| Crystal | Method | Shortest adsorbate-to-substrate C–Ir bond distance [angstrom] | Longest C–C bond in the adsorbed species [angstrom] | r_max(C–H), adsorbate-internal bonds [angstrom] |
|---|---|---|---|---|
| CHCHCHCHC on Ir(111) | rev-vdW-DF2 | 2.00 | 1.48 | 1.10 |